Computed values

We ran r2SCAN on Fe2Hf3Si4 (space group C2/m) and found that its formation energy is -0.6 eV/atom.
We ran vdW-DF3-opt1 on Ag5Al2 (space group R-3m, no. 166) (remark: doubtful: it includes the strain energy of another functional's geometry) and found that its formation energy is 0.0 eV/atom.